Within HSE06 on r²SCAN geometries, an O atom (bonded to 3 In and 1 Zn; 3.37 Å from the defect) at an O vacancy (charge +2; the missing O was bonded to 1 In, 1 Ga and 1 Zn; nearest metals Zn at 2.4 Å, In at 2.5 Å, Ga at 2.7 Å, Zn at 3.0 Å and In at 3.2 Å) in low-density amorphous InGaZnO₄ (5.53 g/cm³) (remark: such values missed their lab check; a learned potential made the glass) is found to have a quadrupole coupling C_Q of ¹⁷O of -1.93 MHz.